At the r²SCAN+U level, Cl2 F1 Mn1 Rb1 (P4/mmm) shows an energy of formation of -2.3 eV per atom.
At the r²SCAN+rVV10 level, La3 O1 Sn1 (P$\bar{1}$) shows an energy of formation of -1.6 eV per atom.
At the r²SCAN+rVV10 level, KCaSbCl6 (P312) shows an energy of formation of -1.9 eV per atom.
At the r2SCAN level, Al3 Rh2 Ru1 (P4/mmm) shows an energy of formation of -1.1 eV per atom.